Simulation summary

We ran r2SCAN+rVV10 on a free-standing HfO$_{2}$ slab (parent phase: polar orthorhombic Pca21, orientation: (101), cation layers: 6) (polar axis ∥ c, adsorbate-free) (remark: not checked against measurements; it may have no barrier to the lower form; only metastable; the k-mesh can miss a band edge) and found that its bulk-referenced electron affinity (positive polarization face) is 0.78 eV and its EA (bulk band edge, negative polar face) is 2.86 eV.

When a free-standing (100) slab of tetragonal (P42/nmc) ZrO$_{2}$ with 8 cation layers (indices based on a 3.6 × 3.6 × 5.2 Å unit cell, F substituted for 2 O per 37 Å² on each face, 2 F per O removed) is calculated with one-shot HSE06 on r2SCAN+rVV10 orbitals and geometries (remark: not checked against measurements; the k-mesh can miss a band edge), the electron affinity (EA) based on the bulk conduction band edge, averaged over the top and bottom surfaces is 4.76 eV.

We ran r2SCAN+rVV10 on a free-standing (101) film of 8 cation layers cut from monoclinic (P21/c) Hf0.5Zr0.5O2 (Hf and Zr in alternate planes, bare) (remark: not checked against measurements; the k-mesh can miss a band edge) and found that its electron affinity (EA) based on the bulk conduction band edge, averaged over the top and bottom surfaces is 1.96 eV.